Ga2SbAs in Cmmm, orthorhombic; r2SCAN+D3(BJ) (remark: doubtful: it includes the strain energy of another functional's geometry); mixing energy relative to GaAs and GaSb in the P42/mnm structure: 17.90 meV atom⁻¹